Calculated properties

[GGA-PBEsol] SrTiO₃–SrHfO₃ perovskite superlattice with (001) orientation, 3 cation layers alternating with 1, unstressed Pc phase (remark: not checked against measurements; its symmetry isn't settled): lowest zone-center optical phonon frequency of the 80-atom cell without LO-TO splitting = 26 1/cm, highest Γ-point optical phonon frequency (80-atom cell, without LO-TO splitting) = 846 1/cm